Calculated properties

When AgAl3As2Te2 (space group P-4m2, #115) is calculated with Boltzmann equation in r2SCAN+rVV10, the relative coherence contribution to the lattice thermal conductivity at 300 K (dispersion-corrected r2SCAN) is 3.30 % and the mode-averaged phonon linewidth normalized by frequency at 300 K in r2SCAN with van der Waals corrections is 2.0 %.
We ran Boltzmann equation in r2SCAN+rVV10 on LiMn3Br8 (space group R-3m, #166) and found that its relative coherence contribution to the lattice thermal conductivity at 300 K (dispersion-corrected r2SCAN) is 18.07 % and its mode-averaged phonon linewidth normalized by frequency at 300 K in r2SCAN with van der Waals corrections is 7.8 %.
When AlGeTe3 (space group P-31m) is calculated with Boltzmann equation in r2SCAN+rVV10, the relative coherence contribution to the lattice thermal conductivity at 300 K (dispersion-corrected r2SCAN) is 3.87 %, the ratio of largest to smallest principal lattice thermal conductivity at 300 K from the phonon Boltzmann equation at the r²SCAN level is 4.81, the smallest principal value of the lattice thermal conductivity tensor at 300 K from the Boltzmann transport equation with r²SCAN is 1.05 W/mK, the mode-averaged phonon linewidth normalized by frequency at 300 K in r2SCAN with van der Waals corrections is 2.4 % and the mean κ_lat at T = 300 K obtained by solving the phonon Boltzmann equation with r2SCAN force constants is 3.70 W/mK.
When NaMn3Cl8 (space group C2/m, #12) is calculated with Boltzmann equation in r2SCAN+rVV10, the relative coherence contribution to the lattice thermal conductivity at 300 K (dispersion-corrected r2SCAN) is 19.49 % and the mode-averaged phonon linewidth normalized by frequency at 300 K in r2SCAN with van der Waals corrections is 7.0 %.
We ran Boltzmann equation in r2SCAN+rVV10 on MgHg2ZnS4 (space group I-4, #82) and found that its relative coherence contribution to the lattice thermal conductivity at 300 K (dispersion-corrected r2SCAN) is 13.32 %, its ratio of largest to smallest principal lattice thermal conductivity at 300 K from the phonon Boltzmann equation at the r²SCAN level is 1.06, its smallest principal value of the lattice thermal conductivity tensor at 300 K from the Boltzmann transport equation with r²SCAN is 0.82 W/mK, its mode-averaged phonon linewidth normalized by frequency at 300 K in r2SCAN with van der Waals corrections is 3.3 % and its mean κ_lat at T = 300 K obtained by solving the phonon Boltzmann equation with r2SCAN force constants is 0.85 W/mK.
We ran Boltzmann equation in r2SCAN+rVV10 on Rb2SiAs2 (space group Ibam, #72) and found that its relative coherence contribution to the lattice thermal conductivity at 300 K (dispersion-corrected r2SCAN) is 6.96 %, its ratio of largest to smallest principal lattice thermal conductivity at 300 K from the phonon Boltzmann equation at the r²SCAN level is 3.24, its smallest principal value of the lattice thermal conductivity tensor at 300 K from the Boltzmann transport equation with r²SCAN is 0.80 W/mK, its mode-averaged phonon linewidth normalized by frequency at 300 K in r2SCAN with van der Waals corrections is 2.6 % and its mean κ_lat at T = 300 K obtained by solving the phonon Boltzmann equation with r2SCAN force constants is 1.46 W/mK.
When BaTh2S5 (space group P21/c, #14) is calculated with Boltzmann equation in r2SCAN+rVV10, the relative coherence contribution to the lattice thermal conductivity at 300 K (dispersion-corrected r2SCAN) is 9.61 %, the ratio of largest to smallest principal lattice thermal conductivity at 300 K from the phonon Boltzmann equation at the r²SCAN level is 1.15, the smallest principal value of the lattice thermal conductivity tensor at 300 K from the Boltzmann transport equation with r²SCAN is 2.08 W/mK, the mode-averaged phonon linewidth normalized by frequency at 300 K in r2SCAN with van der Waals corrections is 1.8 % and the mean κ_lat at T = 300 K obtained by solving the phonon Boltzmann equation with r2SCAN force constants is 2.25 W/mK.
When Cu2CdSnTe3Se (space group Cm, #8) is calculated with Boltzmann equation in r2SCAN+rVV10, the relative coherence contribution to the lattice thermal conductivity at 300 K (dispersion-corrected r2SCAN) is 2.12 %, the ratio of largest to smallest principal lattice thermal conductivity at 300 K from the phonon Boltzmann equation at the r²SCAN level is 1.22, the smallest principal value of the lattice thermal conductivity tensor at 300 K from the Boltzmann transport equation with r²SCAN is 3.71 W/mK, the mode-averaged phonon linewidth normalized by frequency at 300 K in r2SCAN with van der Waals corrections is 2.3 % and the mean κ_lat at T = 300 K obtained by solving the phonon Boltzmann equation with r2SCAN force constants is 4.22 W/mK.